{"compound": "HBr on the clean rutile GeO2(110) surface", "system": "coverage 0.93 per nm², reacted: split into Br (on Ge) and H (on O), 1 Br-H bond opened", "method": "r2SCAN+rVV10", "remark": "not checked against measurements; depends on the slab's thickness", "reactive adsorption energy from the gas (negative if exothermic) [eV]": -1.92}
{"compound": "rock-salt lead monoselenide", "space_group": "No. 225", "system": "Pb-site Er", "method": "HSE06", "distance from the Er atom to its nearest neighbour, Se (charge +1) [Å]": 2.89, "displacement of the Er atom from the lattice site (charge +1) [Å]": 0.00}
{"compound": "gas-phase protolysis TiHCpCl2 + H2 → TiH2CpCl + HCl", "method": "transition-state theory with Eckart tunneling on r2SCAN-D4//ωB97X-D3(BJ)", "remark": "the same calculation in ωB97M-V missed its lab check on rates", "log10 of the rate constant in cm³ molecule⁻¹ s⁻¹ (100 °C, high-pressure limit)": -36.5, "log10 of the rate constant in cm³ molecule⁻¹ s⁻¹ (200 °C, high-pressure limit)": -31.2, "log10 of the rate constant in cm³ molecule⁻¹ s⁻¹ (300 °C, high-pressure limit)": -27.7, "log10 of the rate constant in cm³ molecule⁻¹ s⁻¹ (400 °C, high-pressure limit)": -25.3}
{"compound": "In-Ga-Zn oxide (amorphous, 5:1:6 metal atomic ratio)", "system": "Ga atom (neighbours O at 1.79, 1.84 and 1.89 Å; nearest metal Zn at 2.78 Å; 1.64 Å from the defect) with the most spin in its sphere at an O vacancy holding one H (charge 0; as H on metal; the missing O was bonded to 1 In, 1 Ga and 2 Zn; nearest metals Ga at 1.6 Å, In at 2.0 Å, Zn at 2.6 Å, Zn at 2.7 Å and Zn at 2.7 Å)", "method": "HSE06 on r2SCAN geometries", "remark": "not checked against measurements; a learned potential made the glass; it may ionize in a larger cell; this method's Ga and In couplings were 30 to 70% too small in two measured radicals; the isotropic part lacks core polarization; this form is never the stable one in HSE06", "isotropic ⁶⁹Ga hyperfine coupling [MHz]": 1186, "principal ⁶⁹Ga hyperfine value (smallest in size) [MHz]": 1129, "principal ⁶⁹Ga hyperfine value (middle in size) [MHz]": 1131, "principal ⁶⁹Ga hyperfine value (largest in size) [MHz]": 1298}
{"compound": "4H-SiC", "space_group": "P63mc", "system": "Mg on Si's site next to Si on C's site, on the hexagonal site of Si and the quasi-cubic site of C, net spin 1 μB at charge +1 and 0 μB at charge 0, in a metastable form at charge 0", "method": "DD-r2SCAN", "remark": "it has rearranged away from the named sites; one charge is never the lowest (negative U); such values missed their lab check", "vertical emission energy if radiative (electron capture at charge +1) [eV]": 1.77, "vertical photoionization energy (electron release from charge 0) [eV]": 3.04, "vertical emission energy if radiative (hole capture at charge 0) [eV]": 0.47, "vertical photoionization energy (hole release from charge +1) [eV]": 1.73}
{"compound": "an antiparallel bilayer of MgBr2 on HfSe2 in AbC AcB stacking", "system": "sites lettered from the bottom, anions in capitals, strained to a common lattice", "method": "rev-vdW-DF2 with spin-orbit coupling", "remark": "not checked against measurements", "valence band maximum relative to the vacuum above (at Γ) [eV]": -5.440, "share of the valence band maximum on layer 1 from the bottom [%]": 100, "share of the valence band maximum on layer 2 from the bottom [%]": 0.00, "conduction band minimum relative to the vacuum above (at M) [eV]": -5.012, "share of the conduction band minimum on layer 1 from the bottom [%]": 100, "share of the conduction band minimum on layer 2 from the bottom [%]": 0.00}
{"compound": "monoclinic gallium(III) oxide", "system": "Mg_{Ga}–Hf_{Ga} complex, charge 0, on the Ga site with 6 O at 1.94 to 2.07 Å, atom: Mg with 6 O at 1.99 to 2.19 Å, part of the defect", "method": "HSE06 ΔSCF on r2SCAN geometries", "remark": "such values missed their lab check, which had only other elements; the frozen core may make Mg's shifts 10 to 20% too large", "core-level Mg 2p binding-energy shift (relative to Mg on Ga's site at charge -1) [eV]": 0.55}
{"compound": "C", "space_group": "Fd-3m", "system": "Be on C's site next to O on C's site, charge -1, spin 1/2, about Cs symmetry, nucleus: C with 4 C at 1.54 to 1.55 Å, 2.52 Å from the atom with the most spin, mean of 2 alike", "method": "DD-PBE0 on HSE06 geometries", "isotropic ¹³C hyperfine coupling a [MHz]": 11.6, "axial ¹³C hyperfine coupling b (A∥ = a + 2b) [MHz]": 1.38, "net spin on the atom (in its Voronoi cell) [electrons]": 0.010}
{"compound": "zinc-blende GaAs", "space_group": "F-43m", "system": "Zr on Ga's site, in its lowest form at each charge", "method": "HSE06", "transition level above the valence band top at a hydrostatic volume change of -1.5% (+1/0) [eV]": 1.025, "transition level above the valence band top at a hydrostatic volume change of +1.5% (+1/0) [eV]": 1.031, "transition level above the valence band top at -2% biaxial strain in the (001) plane in the most favourable orientation (+1/0) [eV]": 0.883, "transition level above the valence band top at +2% biaxial strain in the (001) plane in the most favourable orientation (+1/0) [eV]": 0.849, "transition level above the valence band top at -1% strain under uniaxial stress along [110] in the most favourable orientation (+1/0) [eV]": 0.955, "transition level above the valence band top at +1% strain under uniaxial stress along [110] in the most favourable orientation (+1/0) [eV]": 0.988}
{"compound": "bare monoclinic HfO2(001)", "system": "etch step Br2(g) → Br (on 1 Hf and 1 O) + Br (on 2 Hf), with the surface's Hf-O formed, and Hf-O parted (Br2 breaking its Br-Br bond), 1.06 nm² cell", "method": "ωB97M-V//r2SCAN+rVV10", "remark": "not checked against measurements; the surface is metastable, as it has a lower form", "adsorption energy before reaction (negative if bound) [eV]": -1.16, "reaction energy (from the separated reactants to the product) [eV]": -1.54}
{"compound": "wurtzite zinc oxide", "system": "point defect As_{Zn}, net magnetization 1 μB (q = +2), 0 μB (q = +1)", "method": "DD-r2SCAN", "remark": "one charge is never the lowest (negative U)", "transition level above valence band (+2/+1) [eV]": 1.59, "transition level below conduction band (+2/+1) [eV]": 1.76}
{"compound": "bimolecular gas-phase insertion step SiCl2 + Pt(CH3)2(CO)2 → Pt(SiCl2CH3)(CH3)(CO)2", "method": "transition-state theory with Eckart tunneling on ωB97M-V//ωB97X-D3(BJ)", "remark": "this method missed its lab check on rates; overstated, as the saddle lies below the reactants; may be far slower at low pressure", "log10 of the rate constant in cm³ molecule⁻¹ s⁻¹ (100 °C, high-pressure limit)": -15.4, "log10 of the rate constant in cm³ molecule⁻¹ s⁻¹ (200 °C, high-pressure limit)": -15.4, "log10 of the rate constant in cm³ molecule⁻¹ s⁻¹ (300 °C, high-pressure limit)": -15.4, "log10 of the rate constant in cm³ molecule⁻¹ s⁻¹ (400 °C, high-pressure limit)": -15.4}
{"compound": "In-Ga-Zn oxide (amorphous, 1:4:1 metal atomic ratio)", "system": "In atom (bonded to 5 O; 3.00 Å from the defect) at interstitial H (charge -1; as H on metal; nearest metals In at 1.8 Å, In at 3.0 Å, Ga at 3.1 Å, Ga at 3.2 Å and Ga at 3.2 Å)", "method": "r2SCAN", "remark": "not checked against measurements; a learned potential made the glass; usually not the lowest form at this charge; includes a lasting rearrangement of the glass; without the cell's charged background, about 0.2 eV higher per unit of positive charge; with the core hole its sign may differ", "initial-state In 1s binding-energy shift (relative to its element's mean in the defect-free film) [eV]": 0.52, "initial-state In 1s binding-energy shift (relative to the same atom without the defect) [eV]": 0.34}
{"compound": "titanium nitride", "space_group": "Fm-3m, cubic", "system": "decohesion at a (100) layer of iridium atoms substituting for titanium, areal density of Ir 2.79 per nm² (1 every 4 planar primitive cells), neutral cell, future cleavage plane between layers 2.12 Å apart with Ti and N outermost on each face, Ir sheet in the bulk before fracture", "method": "r2SCAN", "Bader charge of Ir [e]": 1.00, "shortest Ir-N distance [Å]": 2.133, "expansion normal to the sheet [Å]": 0.04}
{"compound": "In-Ga-Zn oxide (amorphous, 3:1:1 metal atomic ratio)", "system": "O atom (bonded to 4 In; 2.95 Å from the defect) at interstitial H (charge +1; as a hydroxyl; nearest metals Zn at 2.3 Å, Zn at 2.5 Å, In at 2.6 Å, In at 2.8 Å and In at 2.8 Å)", "method": "HSE06 on r2SCAN geometries", "remark": "such values missed their lab check; a learned potential made the glass; includes a lasting rearrangement of the glass", "quadrupole coupling C_Q of ¹⁷O [MHz]": 2.07}
{"compound": "P21/c HfO2 with 6.25% of the cations replaced by Ca, charge-balanced by O vacancies at 3.12% site concentration", "system": "Hf30Ca2O62 SQS supercell, one configuration, matched to the polar phase's (001) plane at -2% biaxial strain, own lowest-energy orientation", "method": "HSE06 on r2SCAN+rVV10 geometries", "remark": "not checked against measurements", "highest filled level relative to the polar Pca21 film's (aligned at the anions) [eV]": -0.01, "lowest empty level relative to the polar Pca21 film's (aligned at the anions) [eV]": -0.08}
{"compound": "amorphous As2Se3", "system": "reaction Se-Se + H2 → Se-H + H-Se of one molecule with one Se-Se bond, at one 2.36 Å bond picked as typical, with the attacked Se bonded to 1 Se and 1 As, and the leaving Se to 1 Se and 1 As at an angle of 108° to the bond", "method": "rev-vdW-DF2 on r2SCAN+rVV10 geometries", "remark": "barely checked against measurements; a learned potential made the glass; other bonds change too; probably about 0.2 eV too low, to judge by coupled cluster on molecules", "transition-state energy (relative to the free gas and the empty glass) [eV]": 1.33, "activation barrier (from the molecule's lowest state beside the bond) [eV]": 0.75}
{"compound": "bimolecular gas-phase exchange GaH2(CH3) + SiH4 → GaH3 + SiH3CH3", "method": "CCSD(T)//ωB97X-D3(BJ)", "remark": "not checked against measurements; its basis overbinds saddles with such heavy atoms, so the barrier is probably too low", "activation enthalpy at 298 K (from separated reactants, singlet path) [kJ/mol]": 109.7}
{"compound": "amorphous Zr2Al2O7", "system": "reaction Zr-O + H2 → Zr-H + H-O of one molecule with one Zr-O bond, at one 2.17 Å bond picked as typical, with the attacked Zr bonded to 7 O, and the leaving O to 1 Al and 2 Zr at angles of 97° and 107° to the bond", "method": "PBE0-D3(BJ) on r2SCAN+rVV10 geometries", "remark": "barely checked against measurements; a learned potential made the glass; other bonds change too; probably about 0.2 eV too low, to judge by coupled cluster on molecules; the search is unsure in glasses with a metal; the attacked bond doesn't fully break", "transition-state energy (relative to the free gas and the empty glass) [eV]": 2.16, "activation barrier (from the molecule's lowest state beside the bond) [eV]": 1.72}
{"compound": "reaction SiH3CH3* → SiH2CH3* + H* on Si-terminated tetragonal MoSi2(112) precovered with 4.0 N(CH3)2 per nm²", "system": "slab area 1.24 × 10⁻¹⁴ cm² per cell", "method": "rev-vdW-DF2", "remark": "the barrier may be too high, as the path starts above the reactants' lowest state; the saddle has no imaginary mode on a rigid slab; the barrier may be too low, as DFT didn't follow the whole path", "Si-H distance in the transition state (breaking bond) [Å]": 1.94, "net Bader charge on the adsorbate in the transition state [e]": -0.43, "zero-point correction to the forward barrier [eV]": -0.04}
{"compound": "InGaZnO4", "space_group": "P2/m", "system": "N on O's site next to Sn on In's site, with its cations ordered, on the In site with 6 O neighbours at a mean 2.19 Å and the O site with 1 Ga + 3 In neighbours at a mean 2.15 Å, net spin 1 μB at charge +1 and 0 μB at charge 0", "method": "HSE06", "remark": "the pair isn't bound at some charges", "transition level above valence band (+1/0) [eV]": 0.96, "transition level below conduction band (+1/0) [eV]": 2.06}
{"compound": "an O vacancy with 2 N in place of 2 O beside it near the interface of Al2O3 on cation-terminated In0.5Ga0.5As(001)", "system": "0.1 Å into the In0.5Ga0.5As from interface 1, the upper cation-terminated (001) face of In0.5Ga0.5As against Al2O3", "method": "HSE06", "remark": "one site in one model", "net spin moment (charge state +1) [μB]": 1, "largest Hirshfeld spin of one atom, on N (charge state +1) [μB]": 0.66}
{"compound": "O-adsorbed Pd(111) (θ = 11.4 O/nm², initially adsorbate-free surface)", "system": "periodic surface cell, 0.79 nm² in area", "method": "r2SCAN+rVV10", "remark": "a rebuilt layer, which a real surface needn't reach; from a provisional projection; its electronic state is in doubt; r2SCAN+rVV10's magnetism here may be an artefact", "mean ICOHP of the intact back bonds to Pd before the modification (surface Pd bonded to 1 O of the added atoms) [eV]": -0.89, "mean ICOHP of the intact back bonds to Pd after the modification (surface Pd bonded to 1 O of the added atoms) [eV]": -0.87}
{"compound": "Ir_i in amorphous AlN", "system": "in charge state -1, EF = (E_VBM + E_CBM)/2, averaged over the most favourable site per cell", "method": "r2SCAN+rVV10 on r2SCAN geometries", "remark": "not checked against measurements; a learned potential made the glass", "solution energy (against bulk Ir) [eV]": 2.35, "solution energy (against a free Ir atom) [eV]": -5.23}
{"compound": "rock salt ZnO with S on 4.17% of the anion sites", "system": "Zn48O46S2 periodic cell, no epitaxial constraint, relaxed lattice", "method": "r2SCAN+rVV10", "effective coordination number of Zn": 5.9, "mean bond length of Zn [Å]": 2.138, "effective coordination number of O": 5.9, "mean bond length of O [Å]": 2.133, "effective coordination number of S": 6.0, "mean bond length of S [Å]": 2.314}
{"compound": "tantalum nitride", "space_group": "Fm-3m, cubic", "method": "PBEsol + non-self-consistent spin-orbit coupling on rescaled r2SCAN geometries", "remark": "not checked against measurements", "bulk ballistic conductance per area at 300 K (along [011]) [×10¹⁵ S/m²]": 1.58}
{"compound": "h-boron nitride", "system": "O_{N}–O_{N} complex, at the measured lattice, charge +1, spin 1/2, about Cs symmetry, nucleus: N with 3 B at 1.43 to 1.48 Å, 2.9 Å from the atom with the most spin", "method": "HSE06", "isotropic ¹⁴N hyperfine coupling a [MHz]": 1.23, "axial ¹⁴N hyperfine coupling b (A∥ = a + 2b) [MHz]": 0.23, "quadrupole coupling eQVzz/h of ¹⁴N [MHz]": -0.48, "field-gradient asymmetry η": 0.26, "net spin on the atom (in its Voronoi cell) [electrons]": 0.003}
{"compound": "amorphous indium-zinc oxide (1:2 In:Zn)", "system": "O atom (bonded to 3 In and 1 Zn; 3.49 Å from the defect) at interstitial H (charge -1; as a hydroxyl; nearest metals Zn at 2.2 Å, Zn at 2.2 Å, Zn at 2.6 Å, In at 2.7 Å and In at 2.9 Å)", "method": "r2SCAN", "remark": "not checked against measurements; a learned potential made the glass; it may ionize in a larger cell; metals trap two of the electrons, and in HSE06 such forms are almost never as stable as charge +1; without the cell's charged background, about 0.2 eV higher per unit of positive charge; with the core hole its sign may differ", "initial-state O 1s binding-energy shift (relative to its element's mean in the defect-free film) [eV]": -0.12, "initial-state O 1s binding-energy shift (relative to the same atom without the defect) [eV]": -0.11}
{"compound": "F-terminated amorphous SiO2 (4.1 F nm⁻²)", "system": "C atom (bonded to 3 H and C; one of 8 alike) of intact adsorbed Hf(NEt2)4, adsorbate coverage of 0.69 per nm²", "method": "r2SCAN on r2SCAN+rVV10 geometries", "remark": "one small patch, and a learned potential made the glass; the surface is metastable, as it has a lower form", "Bader charge of C (ground state) [e]": 0.01, "Bader charge of C (with the core hole, counting its charge) [e]": -1.13, "adsorbate's gain of Bader electrons with the core hole (which overstates the charge transfer)": 0.05, "range of the initial-state C 1s shifts over the like atoms (highest less lowest) [eV]": 0.62}
{"compound": "O monovacancy near the interface of Al2O3-capped, Ga-terminated GaAs(001)", "system": "5.9 Å into the amorphous Al2O3 from interface 2, the lower cation-terminated (001) face of GaAs against Al2O3, at a site bonded to 3 Al", "method": "r2SCAN", "remark": "one site in one model; one charge is only metastable; includes a wider rearrangement of the stack; a lower structure may be missing; the same calculation in HSE06 missed its lab check", "transition level above valence band of GaAs (+2/+1) [eV]": 1.99}
{"compound": "clean W(110)", "system": "band of the W-O stretch of O bonded to C and W (mixed with the symmetric W-C stretch of C bonded to O, Ru and two W; one mode per cell) at the reacting site after the step Ru(dmbd)(CO)3 → Ru(dmbd)(CO)2* + CO* (dmbd = 2,3-dimethylbutadiene), computational cell 1.1 nm² in area", "method": "rev-vdW-DF2", "remark": "the product may have lower forms", "mean length of the stretching bonds [Å]": 2.139}
{"compound": "cleavage by aqueous HF of the Si–O bond in the PSG cluster model Si(OH)3-OPO(OH)2", "system": "1 M etchant, 3 more waters treated explicitly, associative channel", "method": "r2SCAN-D4/SMD//B3LYP-D4", "remark": "this method missed its lab check", "Gibbs energy of the intermediate relative to the separated reactants (adduct, 25 °C) [kJ/mol]": -30.6}